Computed values

Si(110) slab with one H adsorbed on each Si atom of the top layer, reaction PH2(tBu) → PH(tBu)* + H* (opening one of the surface's Si-Si bonds; PH2(tBu) = (tert-butyl)phosphine), supercell area of 1.25 nm²
functional: rev-vdW-DF2//r2SCAN+rVV10
remark: r2SCAN+rVV10 missed its lab check on barriers
activation barrier from the adsorbed state: 1.53 eV
apparent barrier (transition state vs. separated reactants): 1.22 eV

dehydrated amorphous SiO2 with 1.4 free OH groups per nm² and strained, exposed Si atoms, reaction GeH4 → GeH3* + H* (with the H going to the surface's O, opening one of the surface's Si-O bonds), supercell area of 1.45 nm²
functional: rev-vdW-DF2//r2SCAN+rVV10
remark: r2SCAN+rVV10 missed its lab check on barriers; one patch of a glass that a learned potential made; the slab has a lower form
activation barrier from the adsorbed state: 1.21 eV
apparent barrier (transition state vs. separated reactants): 0.93 eV